We ran ωB97M-V/SMD//B3LYP-D4 with no outer waters on [Ce(H3SiO4)2(H2O)6]⁺ dissolved in water (square antiprismatic, doublet, ligand bound by 2 O, protonated at O ×6; ligand, in any protonation state: silicate) and found that its highest occupied MO energy is -8.434 eV, its E_LUMO (possibly a diffuse state) is 0.277 eV, its ΔE_solv (continuum model) is -426.1 kJ/mol and its dipole moment about the center of mass is 14.60 D. When N on O's site next to N on O's site in Si2N2O in Cmc21 (charge +1, spin 1/2, about Cs symmetry, nucleus: O with 2 Si at 1.62 Å, 4.01 Å from the atom with the most spin) is calculated with HSE, the ¹⁷O principal hyperfine coupling constant (smallest in magnitude) is -0.01 MHz, the intermediate-magnitude principal value of the ¹⁷O hyperfine tensor is 0.02 MHz, the ¹⁷O principal hyperfine coupling constant (largest in magnitude) is -1.94 MHz and the core contribution to the ¹⁷O Fermi contact term is 0.36 MHz. When polar Pca2₁ Hf0.5Zr0.5O2 containing Zn on 3.12% of cation sites together with compensating O-site vacancies on 1.56% of O sites ((001) film at +2% biaxial strain, one quasi-random Zr16Hf15ZnO63 cell, uniform polarization reversal with the polar and spacer layers swapping roles) is calculated with DFT-LDA (remark: the same calculation in r2SCAN+rVV10 missed its lab check; real films switch at far lower fields), the Ec (intrinsic, max. path slope, forward) is 22.5 MV/cm and the ideal coercive field from the steepest point of the switching energy profile, backward is 22.3 MV/cm. We ran DD-PBE0 on HSE06 geometries on a beryllium-on-gallium substitution complexed with an arsenic vacancy (Be_Ga–V_As) in GaAs (charge +1, spin 1/2, about Cs symmetry) (remark: this charge is never the stable one) and found that its net spin magnetization summed over all As sites is 0.27 electrons, its net spin magnetization summed over all Be sites is 0.04 electrons and its net spin magnetization summed over all Ga sites is 0.69 electrons.